DFT results

Crystal; Symmetry; Case; Method; Remark; Result
tetragonal Ca1 Co1 Ge2 Mn1; I-4m2; neutral antisite Ge on the Mn sublattice, 25-atom supercell, referenced to the pure elements; r²SCAN; doubtful: the run may have ended in a false, metastable or unconverged electronic or spin state; defect formation energy 1.00 eV
tetragonal Ba2 Mg1 Sr1; P4mm; neutral Ba monovacancy (12-fold site), 32-atom supercell, referenced to the pure elements; HSE; doubtful: it includes the strain energy of another functional's geometry; defect formation energy 0.80 eV
Ru3PtAl4; R-3m; neutral Ru-on-Al antisite (8-fold site), 32-atom cell, from the pure elements; SevenNet-l3i5 (machine-learned potential); -; defect formation energy 2.28 eV
VTaC2; P4mm; neutral Ta-on-V antisite (site 3 of 3), 48-atom cell; r²SCAN; -; density of states within about 0.4 eV of the Fermi level 0.429 states/eV per atom